First-principles data

compound  space group  system  theory  ΔE$_f$ [eV atom⁻¹]
Ta3V  P21/m  no spin  DFT-r2SCAN  -0.03
cubic perovskite CoO$_3$Sr  -  -  DFT-r2SCAN  -1.94
monoclinic barium tungsten indium phosphide (Ba$_3$WInP$_4$)  C2/c  -  DFT-r2SCAN  -0.92
FeCoAl3  R3m  -  DFT-r2SCAN  -0.29